Calculated properties

| crystal | space group | case | functional | remark | result |
|---|---|---|---|---|---|
| MoWNbTa | P4/nmm, #129 | - | RPA@r2SCAN | - | energy relative to the ordered F-43m structure 5.318 meV atom⁻¹ |
| CdTa4C3 | P6_3/mmc, #194 | - | r²SCAN | - | D(E) averaged from about 0.4 eV below to about 0.4 eV above E_F 0.269 states/eV per atom |
| Ir7Hf | Fm-3m, #225 | - | MS2 | doubtful: it includes the strain energy of another functional's geometry | ΔH_f -0.4 eV per atom |
| C2I4O2Pt2 | C2/c | - | HSE06+D3(BJ) | - | calculated bandgap 2.6 eV |
| Cs3SO4H | P-43m | - | HSE06+BSE | - | n_BSE(589 nm) 1.771 |
| TiMgTe2 | P6_3/mmc, #194 | - | PET-OMat-S (machine-learned potential) | - | compression modulus 59 GPa |
| ScInTe2 | R-3m | - | MACE-MPA-0 (machine-learned potential) | - | minimum optical phonon frequency ω_min at the Γ point (imaginary modes negative) 45.70 cm⁻¹ |
| Sc2Te3 | Fddd | +1% biaxial strain in the (100) plane | HSE | - | maximum first-shell Te–neighbour separation r_max 2.971 angstrom; perpendicular strain ε_⊥ along the (100) normal -0.643 % |
| Cu2ScLuO2Se2 | P4mm, #99 | P = 5 GPa | HSE | - | volumetric change -4.777 % |
| RhCr | Amm2, #38 | - | GGA-PBEsol | - | ΔH_f -0.1 eV per atom |
| chalcopyrite-type ZnGeP2 | - | -1.5% biaxial strain in (110), no Poisson relaxation | r²SCAN | - | CBM effective mass 0.36 mₑ |
| ScBiO4 | Cmmm | at 4 GPa | LDA | - | calculated direct band gap 0.550 eV |
| AlRuTa | Amm2, #38 | - | PET-MAD-S 1.6 (machine-learned potential) | - | G_Hill 83.53 GPa; Hill-averaged Young's modulus 219.4 GPa; ν (Hill average) 0.313; polycrystalline P-wave velocity 5.241 km/s; polycrystalline transverse sound velocity 2.732 km/s; Debye temperature from elastic wave velocities 366.7 K |
| 4Hc-TaSe2 | P6_3mc, #186 | - | LDA | - | D(E) averaged from about 0.4 eV below to about 0.4 eV above E_F 0.681 states/eV per atom |
| AuNiF6 | P-3 | - | PET-OMat-S (machine-learned potential) | - | mean atomic volume 14 Å3/atom |
| In2Mg | I4/mmm, #139 | - | MACE-MPA-0 (machine-learned potential) | - | minimum optical phonon frequency ω_min at the Γ point (imaginary modes negative) 46.52 cm⁻¹ |